We ran DFT-PBEsol on Ce2OSn (P4/nmm, no. 129) and found that its density of states within about 0.2 eV of the Fermi level is 3.470 states/eV per atom, its spin polarisation near the Fermi level is 89.02 % and its largest spin moment on one atom is 0.753 μB.
We ran rVV10 on h-N3W2 (6 GPa) and found that its density of states within about 0.2 eV of the Fermi level is 0.393 states/eV per atom.
We ran DFT-HSE06 on AlMo4W (C2/m, no. 12) ((001) biaxial strain, ε = +2%) and found that its density of states within about 0.2 eV of the Fermi level is 0.402 states/eV per atom, its energy relative to the unstrained cell is 17.57 meV/atom and its mean in-plane stress, positive in tension is 8.885 GPa.
We ran BEEF-vdW on MgLa2Co2 (Cmmm) (+2.4% uniaxial strain along [001]) and found that its density of states within about 0.2 eV of the Fermi level is 1.045 states/eV per atom, its spin polarisation near the Fermi level is -29.23 % and its largest spin moment on one atom is 0.976 μB.